Within r2SCAN, Zn₄AuAg₃Ba₂ [P4̄m2] is found to have an electron occupation of the 5p subshell per barium atom of 6.0, a barycentre of the filled part of the Ba 5p band referenced to the Fermi energy of -13.86 eV, an electron occupation of the 4d subshell per silver atom of 9.9, a barycentre of the filled part of the Ag 4d band referenced to the Fermi energy of -5.11 eV, an electron occupation of the 5d subshell per gold atom of 9.8 and a barycentre of the filled part of the Au 5d band referenced to the Fermi energy of -4.65 eV.